Calculated properties

- tetragonal Y$_4$Cu$_4$O$_4$Se$_3$S in I4mm, tetragonal: r2SCAN+rVV10 (remark: doubtful: it includes the strain energy of another functional's geometry) alloy formation enthalpy from the P4/nmm parent compounds YCuOSe and YCuOS 1.522 meV/atom